- ZrCu2Sn (space group Fm-3m): HSE06 lowest optical phonon at the zone centre (negative if imaginary) 129.7 cm⁻¹
- ordered In0.2Ga0.8P (space group R3m): GFN1-xTB (tight binding) lowest optical phonon at the zone centre (negative if imaginary) 42.81 cm⁻¹
- CsRbHOCl (space group P1), (001) in-plane biaxial strain of -0.75%: HISS lowest optical phonon at the zone centre (negative if imaginary) 34.17 cm⁻¹
- LiAgIn2 (space group Fm-3m): PBEsol lowest optical phonon at the zone centre (negative if imaginary) 101.0 cm⁻¹